We ran DFT (r2SCAN) on La2GeN (Cmcm, #63) and found that its imaginary dielectric function ε_2 (interband only) at 3 eV is 10 and its imaginary dielectric function ε_2 (interband only) at 5 eV is 8.6.
We ran DFT (r2SCAN) on La2Pt4Zn3Ge (P-4m2, #115) and found that its imaginary dielectric function ε_2 (interband only) at 0.5 eV is 51, its imaginary dielectric function ε_2 (interband only) at 0.75 eV is 38, its imaginary dielectric function ε_2 (interband only) at 1 eV is 40, its imaginary dielectric function ε_2 (interband only) at 1.25 eV is 27, its imaginary dielectric function ε_2 (interband only) at 1.5 eV is 23 and its imaginary dielectric function ε_2 (interband only) at 2 eV is 15.
When Mn2Pd4GaSb (R-3m, #166) is calculated with DFT (r2SCAN), the imaginary dielectric function ε_2 (interband only) at 0.5 eV is 77, the imaginary dielectric function ε_2 (interband only) at 0.75 eV is 52, the imaginary dielectric function ε_2 (interband only) at 1 eV is 28, the imaginary dielectric function ε_2 (interband only) at 1.25 eV is 18, the imaginary dielectric function ε_2 (interband only) at 1.5 eV is 12 and the imaginary dielectric function ε_2 (interband only) at 2 eV is 9.1.
We ran DFT (r2SCAN) on V2Fe3Rh3 (Pmmm, #47) and found that its imaginary dielectric function ε_2 (interband only) at 3 eV is 23 and its imaginary dielectric function ε_2 (interband only) at 5 eV is 7.4.
When Sc3Zn2Sn (Cmmm, #65) is calculated with DFT (r2SCAN), the imaginary dielectric function ε_2 (interband only) at 0.5 eV is 21, the imaginary dielectric function ε_2 (interband only) at 0.75 eV is 23, the imaginary dielectric function ε_2 (interband only) at 1 eV is 23, the imaginary dielectric function ε_2 (interband only) at 1.25 eV is 32, the imaginary dielectric function ε_2 (interband only) at 1.5 eV is 30 and the imaginary dielectric function ε_2 (interband only) at 2 eV is 21.
We ran DFT (r2SCAN) on Ag3Sn (Pm-3m, #221) and found that its imaginary dielectric function ε_2 (interband only) at 0.5 eV is 48, its imaginary dielectric function ε_2 (interband only) at 0.75 eV is 41, its imaginary dielectric function ε_2 (interband only) at 1 eV is 16, its imaginary dielectric function ε_2 (interband only) at 1.25 eV is 12, its imaginary dielectric function ε_2 (interband only) at 1.5 eV is 12 and its imaginary dielectric function ε_2 (interband only) at 2 eV is 6.5.
We ran r2SCAN+rVV10 on BaAuSb (P6_3/mmc, #194) and found that its imaginary dielectric function ε_2 (interband only) at 0.5 eV is 12, its imaginary dielectric function ε_2 (interband only) at 0.75 eV is 10, its imaginary dielectric function ε_2 (interband only) at 1 eV is 7.0, its imaginary dielectric function ε_2 (interband only) at 1.25 eV is 6.3, its imaginary dielectric function ε_2 (interband only) at 1.5 eV is 8.1 and its imaginary dielectric function ε_2 (interband only) at 2 eV is 25.
We ran DFT (r2SCAN) on GaAl4 (I4/mmm) and found that its imaginary dielectric function ε_2 (interband only) at 3 eV is 6.3 and its imaginary dielectric function ε_2 (interband only) at 5 eV is 1.2.
When YMg2Au2 (P2_1/m, #11) is calculated with DFT (r2SCAN), the imaginary dielectric function ε_2 (interband only) at 0.5 eV is 118, the imaginary dielectric function ε_2 (interband only) at 0.75 eV is 57, the imaginary dielectric function ε_2 (interband only) at 1 eV is 33, the imaginary dielectric function ε_2 (interband only) at 1.25 eV is 22, the imaginary dielectric function ε_2 (interband only) at 1.5 eV is 18 and the imaginary dielectric function ε_2 (interband only) at 2 eV is 13.
We ran DFT (r2SCAN) on Ag5Au2Zn4 (C2/m, #12) and found that its imaginary dielectric function ε_2 (interband only) at 0.5 eV is 112, its imaginary dielectric function ε_2 (interband only) at 0.75 eV is 48, its imaginary dielectric function ε_2 (interband only) at 1 eV is 28, its imaginary dielectric function ε_2 (interband only) at 1.25 eV is 21, its imaginary dielectric function ε_2 (interband only) at 1.5 eV is 10 and its imaginary dielectric function ε_2 (interband only) at 2 eV is 5.4.
When BaPt2Cd4 (P42/mnm) is calculated with DFT (r2SCAN), the imaginary dielectric function ε_2 (interband only) at 0.5 eV is 36, the imaginary dielectric function ε_2 (interband only) at 0.75 eV is 26, the imaginary dielectric function ε_2 (interband only) at 1 eV is 26, the imaginary dielectric function ε_2 (interband only) at 1.25 eV is 23, the imaginary dielectric function ε_2 (interband only) at 1.5 eV is 20 and the imaginary dielectric function ε_2 (interband only) at 2 eV is 16.
We ran DFT (r2SCAN) on HfAu6In (C2/m, #12) and found that its imaginary dielectric function ε_2 (interband only) at 3 eV is 14 and its imaginary dielectric function ε_2 (interband only) at 5 eV is 6.7.
When YCuIn (P-62m, #189) is calculated with DFT (r2SCAN), the imaginary dielectric function ε_2 (interband only) at 0.5 eV is 24, the imaginary dielectric function ε_2 (interband only) at 0.75 eV is 44, the imaginary dielectric function ε_2 (interband only) at 1 eV is 35, the imaginary dielectric function ε_2 (interband only) at 1.25 eV is 31, the imaginary dielectric function ε_2 (interband only) at 1.5 eV is 28 and the imaginary dielectric function ε_2 (interband only) at 2 eV is 17.
When AgAuZn4 (F-43m) is calculated with DFT (r2SCAN), the imaginary dielectric function ε_2 (interband only) at 0.5 eV is 30, the imaginary dielectric function ε_2 (interband only) at 0.75 eV is 40, the imaginary dielectric function ε_2 (interband only) at 1 eV is 41, the imaginary dielectric function ε_2 (interband only) at 1.25 eV is 35, the imaginary dielectric function ε_2 (interband only) at 1.5 eV is 34 and the imaginary dielectric function ε_2 (interband only) at 2 eV is 39.
We ran DFT (r2SCAN) on Ca2MgZn3 (P6_3/mmc, #194) and found that its imaginary dielectric function ε_2 (interband only) at 3 eV is 3.4 and its imaginary dielectric function ε_2 (interband only) at 5 eV is 3.9.
When Cu3AuAl2 (C2/m, #12) is calculated with DFT (r2SCAN), the imaginary dielectric function ε_2 (interband only) at 3 eV is 12 and the imaginary dielectric function ε_2 (interband only) at 5 eV is 6.3.
We ran DFT (r2SCAN) on V2C (Pnma, #62) and found that its imaginary dielectric function ε_2 (interband only) at 0.5 eV is 70, its imaginary dielectric function ε_2 (interband only) at 0.75 eV is 57, its imaginary dielectric function ε_2 (interband only) at 1 eV is 45, its imaginary dielectric function ε_2 (interband only) at 1.25 eV is 36, its imaginary dielectric function ε_2 (interband only) at 1.5 eV is 32 and its imaginary dielectric function ε_2 (interband only) at 2 eV is 27.
When Mg5PdIn4 (P4/mmm, #123) is calculated with DFT (r2SCAN), the imaginary dielectric function ε_2 (interband only) at 3 eV is 7.5 and the imaginary dielectric function ε_2 (interband only) at 5 eV is 1.7.
We ran DFT (r2SCAN) on Cu15AuAl4 (P4/mmm, #123) and found that its imaginary dielectric function ε_2 (interband only) at 3 eV is 10 and its imaginary dielectric function ε_2 (interband only) at 5 eV is 6.3.
When La8As3Se4S (R-3m) is calculated with r2SCAN+rVV10, the imaginary dielectric function ε_2 (interband only) at 3 eV is 4.5 and the imaginary dielectric function ε_2 (interband only) at 5 eV is 6.6.
We ran DFT (r2SCAN) on ScHf2Sb (Cmcm) and found that its imaginary dielectric function ε_2 (interband only) at 0.5 eV is 35, its imaginary dielectric function ε_2 (interband only) at 0.75 eV is 38, its imaginary dielectric function ε_2 (interband only) at 1 eV is 27, its imaginary dielectric function ε_2 (interband only) at 1.25 eV is 23, its imaginary dielectric function ε_2 (interband only) at 1.5 eV is 19 and its imaginary dielectric function ε_2 (interband only) at 2 eV is 16.
We ran DFT (r2SCAN) on Mg2Rh (Cmcm) and found that its imaginary dielectric function ε_2 (interband only) at 0.5 eV is 20, its imaginary dielectric function ε_2 (interband only) at 0.75 eV is 22, its imaginary dielectric function ε_2 (interband only) at 1 eV is 35, its imaginary dielectric function ε_2 (interband only) at 1.25 eV is 31, its imaginary dielectric function ε_2 (interband only) at 1.5 eV is 27 and its imaginary dielectric function ε_2 (interband only) at 2 eV is 15.
When Nb6RhSn (Pm-3, #200) is calculated with DFT (r2SCAN), the imaginary dielectric function ε_2 (interband only) at 3 eV is 16 and the imaginary dielectric function ε_2 (interband only) at 5 eV is 9.2.
We ran DFT (r2SCAN) on La3Mo2N6 (I4/mmm, #139) and found that its imaginary dielectric function ε_2 (interband only) at 0.5 eV is 48, its imaginary dielectric function ε_2 (interband only) at 0.75 eV is 23, its imaginary dielectric function ε_2 (interband only) at 1 eV is 8.5, its imaginary dielectric function ε_2 (interband only) at 1.25 eV is 4.2, its imaginary dielectric function ε_2 (interband only) at 1.5 eV is 4.2 and its imaginary dielectric function ε_2 (interband only) at 2 eV is 3.0.
When Ca5MgZn4 (P4/mmm, #123) is calculated with DFT (r2SCAN), the imaginary dielectric function ε_2 (interband only) at 0.5 eV is 44, the imaginary dielectric function ε_2 (interband only) at 0.75 eV is 14, the imaginary dielectric function ε_2 (interband only) at 1 eV is 6.7, the imaginary dielectric function ε_2 (interband only) at 1.25 eV is 4.8, the imaginary dielectric function ε_2 (interband only) at 1.5 eV is 5.5 and the imaginary dielectric function ε_2 (interband only) at 2 eV is 9.4.
We ran DFT (r2SCAN) on TiTcRhSn (F-43m, #216) and found that its imaginary dielectric function ε_2 (interband only) at 3 eV is 30 and its imaginary dielectric function ε_2 (interband only) at 5 eV is 9.0.
When CrFe (Cmme) is calculated with DFT (r2SCAN), the imaginary dielectric function ε_2 (interband only) at 0.5 eV is 94, the imaginary dielectric function ε_2 (interband only) at 0.75 eV is 80, the imaginary dielectric function ε_2 (interband only) at 1 eV is 58, the imaginary dielectric function ε_2 (interband only) at 1.25 eV is 43, the imaginary dielectric function ε_2 (interband only) at 1.5 eV is 37 and the imaginary dielectric function ε_2 (interband only) at 2 eV is 32.
When Sr2CuAu3Ge4 (P-4m2) is calculated with DFT (r2SCAN), the imaginary dielectric function ε_2 (interband only) at 0.5 eV is 75, the imaginary dielectric function ε_2 (interband only) at 0.75 eV is 35, the imaginary dielectric function ε_2 (interband only) at 1 eV is 25, the imaginary dielectric function ε_2 (interband only) at 1.25 eV is 22, the imaginary dielectric function ε_2 (interband only) at 1.5 eV is 14 and the imaginary dielectric function ε_2 (interband only) at 2 eV is 8.8.
When cubic inverse Heusler Mn2RhGa is calculated with DFT (r2SCAN), the imaginary dielectric function ε_2 (interband only) at 3 eV is 17 and the imaginary dielectric function ε_2 (interband only) at 5 eV is 6.4.
When Cr2BeB2 (P4/mbm, #127) is calculated with DFT (r2SCAN), the imaginary dielectric function ε_2 (interband only) at 0.5 eV is 34, the imaginary dielectric function ε_2 (interband only) at 0.75 eV is 18, the imaginary dielectric function ε_2 (interband only) at 1 eV is 15, the imaginary dielectric function ε_2 (interband only) at 1.25 eV is 18, the imaginary dielectric function ε_2 (interband only) at 1.5 eV is 21 and the imaginary dielectric function ε_2 (interband only) at 2 eV is 25.
When Ti3PSe3 (I4_132, #214) is calculated with DFT (r2SCAN), the imaginary dielectric function ε_2 (interband only) at 3 eV is 9.3 and the imaginary dielectric function ε_2 (interband only) at 5 eV is 7.9.
When CaIn5 (Immm, #71) is calculated with DFT (r2SCAN), the imaginary dielectric function ε_2 (interband only) at 0.5 eV is 129, the imaginary dielectric function ε_2 (interband only) at 0.75 eV is 95, the imaginary dielectric function ε_2 (interband only) at 1 eV is 83, the imaginary dielectric function ε_2 (interband only) at 1.25 eV is 57, the imaginary dielectric function ε_2 (interband only) at 1.5 eV is 39 and the imaginary dielectric function ε_2 (interband only) at 2 eV is 17.